Computed values

crystal & space group & system & theory & remark & result \\
\hline
TiSi & Pnma & platinum-for-silicon substitution & RPBE + defect scattering theory & not checked against measurements; only the initial slope, as a whole at.% may add far less & residual resistivity in the dilute limit (averaged over directions) 125 μΩ cm per at.% \\
hydroxylated monoclinic HfO2(001), with 7.6 bridging OH per nm² & - & band of the bend of OH bonded to two Hf (the highest in wavenumber of 3 such; one mode per cell) at the reacting site after the step O-H* + SiMe3(NMe2) → O-SiMe3* + HNMe2, 1.1 nm² cell & r2SCAN+rVV10 & such values missed their lab check in r2SCAN+rVV10; the product may have lower forms & harmonic wavenumber 1172 cm-1; harmonic wavenumber with D in place of H 846 cm-1 \\
clean Cu(111) & - & C atom (in C2H5; bonded to 2 H and C, and to 3 Cu of the surface) of reacted ZnEt2 (split into C2H5Zn (on Cu) and C2H5 (on Cu)), 0.67 nm⁻² coverage & PBEsol ΔSCF on r2SCAN+rVV10 geometries & not checked against measurements; other products may be lower & core-level C 1s binding-energy shift (relative to C bonded to 2 H, C and Zn in gaseous ZnEt2, after adding the adsorbate-free surface's work function) -0.85 eV \\
InGaZnO4 & P2/m & vacancy of In, Ga and Zn ordered in rows, charge -1, spin 1, on the In site with 6 O at a mean 2.19 Å, about C2h symmetry, nucleus: In with 6 O at 2.15 to 2.21 Å, 3.82 Å from the atom with the most spin, mean of 2 alike & PBEsol on HSE06 geometries & this charge is never the stable one & quadrupole coupling eQVzz/h of ¹¹⁵In 142 MHz; net spin on the atom (in its Voronoi cell) 0.000 electrons \\
gaseous MnCp2⁻ & - & singlet, anion of: bis(cyclopentadienyl)manganese & PBE0-D3(BJ)//ωB97X-D3(BJ) & - & electronic energy of the quintet relative to the singlet 0.22 eV; electronic energy of the septet relative to the singlet 0.12 eV \\
amorphous Al2O3 & - & one Kr atom, at one cell's bottleneck, in a ring of 5 Al and 5 O atoms, centred 1.22 Å from the nearest atom of the undisturbed glass, closest contact Kr to O 2.44 Å & PBE0-D3(BJ) on r2SCAN+rVV10 geometries & not checked against measurements; a learned potential made the glass; bonds of the glass change & barrier to permeation (highest point of the easiest path through the glass, relative to the free gas) 5.40 eV; barrier to diffusion (highest point of the easiest path through the glass, relative to the lowest site) 3.26 eV \\
the gas-phase dissociative ionization e⁻ + ZrEtCl → ZrEt + Cl⁺ + 2 e⁻ & - & - & PBE0-D3(BJ)//ωB97X-D3(BJ) & not checked against measurements; a ground state's spin is unsure & thermochemical threshold energy at 0 K 18.40 eV \\
In-Ga-Zn oxide (amorphous, 2:1:1 metal atomic ratio) & - & In atom (bonded to 5 O at 2.07 to 2.22 Å), pristine structure from quench run 1 & r2SCAN meta-GGA & such values missed their lab check, which had only other elements; a learned potential made the glass & quadrupole coupling C_Q of ¹¹⁵In -131 MHz; field-gradient asymmetry η 0.39 \\
unpassivated, adsorbate-free Si(001) surface, 2×1 & - & reaction C2H2(g) → C2H2* (addition to dangling bonds; one C atom bonds to each site) at the two atoms of one dimer (bare Si and bare Si), periodic surface cell, 2.36 nm² & transition-state theory on rev-vdW-DF2//r2SCAN+rVV10 & r2SCAN+rVV10 missed its lab check on barriers; a barrierless path may exist & log10 of the rate constant of crossing the barrier in s⁻¹ (from the adsorbed state, 400 °C) 12.0; log10 of the rate constant of crossing the barrier in s⁻¹ (from the adsorbed state, 600 °C) 12.1; log10 of the rate constant of crossing the barrier in s⁻¹ (from the adsorbed state, 800 °C) 12.1; log10 of the rate constant of crossing the barrier in s⁻¹ (from the adsorbed state, 1000 °C) 12.1 \\
Mg/Si co-substituted GaN in the layered hexagonal phase, kept flat, with cation-site fractions of 12.5% and 12.5%, respectively & - & zero stress, one Ga$_{36}$Mg$_6$Si$_6$N$_{48}$ special quasirandom structure (SQS) & GGA-PBEsol & not checked against measurements & energy relative to the wurtzite phase 396.1 meV per formula unit \\
hydroxylated ZrO$_2$($\bar{1}$11) in the monoclinic phase, with 4.5 bridging OH/nm² & - & reaction O-[C3H9Si]* + Zr(NMe2)4 → O-Zr(NMe2)3* + [C3H9Si]NMe2 (Zr(NMe2)4 = tetrakis(dimethylamido)zirconium) at a full inhibitor layer of (dimethylamino)trimethylsilane (bound by SiMe3(NMe2) + H* → SiC3H9* + C2H7N; 3.0 per nm²), less one molecule per cell,, 1.33 nm² slab cell, gas phase at 10 Pa & transition-state theory on rev-vdW-DF2//r2SCAN+rVV10 & not checked against measurements; from a constrained structure, not a true saddle; the top may be a constrained point on the way into the layer; with estimated vibrations & log10 of the net rate per site in s⁻¹, ignoring competing reactions (150 °C) -15.0; log10 of the net rate per site in s⁻¹, ignoring competing reactions (250 °C) -13.3; log10 of the net rate per site in s⁻¹, ignoring competing reactions (350 °C) -12.2 \\
In-Ga-Zn oxide (amorphous, 3:1:1 metal atomic ratio) & - & O atom (bonded to 1 In and 2 Ga; 3.03 Å from the defect) at interstitial H (charge +1; as a hydroxyl; nearest metals In at 2.6 Å, In at 2.6 Å, In at 3.0 Å, Ga at 3.2 Å and In at 3.8 Å) & HSE06 on r2SCAN geometries & such values missed their lab check; a learned potential made the glass & quadrupole coupling C_Q of ¹⁷O 5.08 MHz \\